Computed values

PBEsol ΔSCF on HSE06 geometries run on orthorhombic Hf0.5Zr0.5O2(100) film on an amorphous SiO2 substrate, O atom (bonded to 2 Si at 1.62 to 1.64 Å with an angle of 114°; 2.5 Å from the defect's centre; 4.4 Å into the amorphous SiO2 from the interface) at an O vacancy (charge 0; 5.7 Å into the amorphous SiO2 from the interface) in a stack (remark: atoms' shifts narrowly missed their lab check; one small model of the interface; the alloy is an ordered stand-in) finished: core-level O 1s binding-energy shift (relative to the same atom without the defect) = -0.34 eV, initial-state part of the O 1s shift (relative to the same atom without the defect) = -0.09 eV, final-state (screening) part of the O 1s shift (relative to the same atom without the defect) = -0.25 eV
PBEsol ΔSCF on HSE06 geometries run on film of SiO2 on (110) Si0.75Ge0.25 fully strained to Si, O atom (bonded to 1 B at 1.36 Å and 1 Si at 1.63 Å with an angle of 141°; bonded to the added B; 1.7 Å into the amorphous SiO2 from the interface) at a Si dangling bond (backed by two O and one Si) with B in place of the Si (charge 0; 1.1 Å into the amorphous SiO2 from the interface) in a stack (remark: atoms' shifts narrowly missed their lab check; one small model of the interface) finished: core-level O 1s binding-energy shift (relative to the same atom without the defect) = 0.36 eV, initial-state part of the O 1s shift (relative to the same atom without the defect) = 0.41 eV, final-state (screening) part of the O 1s shift (relative to the same atom without the defect) = -0.05 eV
r2SCAN ΔSCF run on non-crystalline In-Ga oxide of metal composition In:Ga = 1:5, O atom (neighbours Ga at 1.84 Å (which has 4 O), Ga at 1.85 Å (4 O), In at 2.19 Å (6 O)), quenched structure 8, no defects (remark: not checked against measurements; a learned potential made the glass) finished: core-level O 1s binding-energy shift (relative to its element's mean in the defect-free film) = -0.04 eV
PBEsol ΔSCF on HSE06 geometries run on SiO2-on-silicon system with (110) substrate orientation, O atom (bonded to 2 Si at 1.62 Å with an angle of 127°; 2.2 Å from the defect's centre; 5.3 Å into the amorphous SiO2 from the interface) at a Si dangling bond (backed by three O) with added Cl (charge 0; 4.6 Å into the amorphous SiO2 from the interface) in a stack (remark: atoms' shifts narrowly missed their lab check; one small model of the interface) finished: core-level O 1s binding-energy shift (relative to the same atom without the defect) = 0.18 eV, initial-state part of the O 1s shift (relative to the same atom without the defect) = 0.19 eV, final-state (screening) part of the O 1s shift (relative to the same atom without the defect) = -0.01 eV
HSE06 ΔSCF run on HfO2/SiO2/Si0.75Ge0.25(001) (channel strained to Si), O atom (bonded to 1 Si at 1.57 Å and 1 Hf at 2.10 Å with an angle of 139°; 2.6 Å from the defect's centre; 1.8 Å into the amorphous SiO2 from the SiO2/HfO2 interface nearest the channel's lower face) at interstitial H (charge -1; 2.0 Å into the amorphous SiO2 from the Si0.75Ge0.25/SiO2 interface at the channel's lower face) in a stack (remark: atoms' shifts narrowly missed their lab check; one small model of the interface; the alloy is an ordered stand-in; atoms move off their sites) finished: core-level O 1s binding-energy shift (relative to the mean line inside the amorphous SiO2 on the channel's upper face without the defect) = -1.87 eV
r2SCAN ΔSCF run on amorphous In-Ga oxide (In:Ga = 3:1), O atom (of a hydroxyl; neighbours In at 2.15 Å (which has 5 O), In at 2.34 Å (6 O), In at 2.37 Å (6 O); H at 0.975 Å; 0.98 Å from the defect) at interstitial H (charge -1; as a hydroxyl; nearest metals In at 2.5 Å, In at 2.5 Å, In at 2.8 Å, In at 3.0 Å and In at 3.3 Å) (remark: a learned potential made the glass; it may ionize in a larger cell; metals trap two of the electrons, and in HSE06 such forms are almost never as stable as charge +1; includes a lasting rearrangement of the glass; without the cell's charged background, about 0.2 eV higher per unit of positive charge) finished: core-level O 1s binding-energy shift (relative to its element's mean in the defect-free film) = 1.56 eV
PBEsol ΔSCF on r2SCAN+rVV10 geometries run on hydroxylated hexagonal La2O3(0001), with 10.0 OH per nm², surface O atom (bonded to H and 2 La, and to Zr of the adsorbate; level with the adsorbate-free surface's top heavy atom; one of 2 alike) beside the adsorbed product of the step O-Zr(C5H5)(NMe2)2* + H2O → O-Zr(C5H5)(NMe2)(OH)* + HNMe2 (earlier: ZrCp(NMe2)3 binds at O-H and loses NMe2 as HNMe2), coverage 0.83 per nm² (remark: its lab check passed, but had no case like this; one of several forms of this termination; the surface is metastable, as it has a lower form; the substrate's O line converged slowly; the product may have lower forms; a little less sure, as it converged slowly) finished: core-level O 1s binding-energy shift (relative to the substrate's own line) = 2.12 eV
PBEsol ΔSCF on r2SCAN+rVV10 geometries run on Cl-covered Si(100)-p(2×1) with all dimers doubly occupied (one Cl per dimer Si), O atom (in C4H12O4Ti; bonded to C and Ti; O-C 1.40 Å, O-Ti 1.77 Å) of reacted Ti(OMe)4 (turned into C4H12ClO4Ti (with Cl from the slab, on Si)), areal coverage of 0.85 per square nanometer (remark: not checked against measurements; other products may be lower) finished: core-level O 1s binding-energy shift (relative to O bonded to C and Ti in gaseous Ti(OMe)4) = 0.15 eV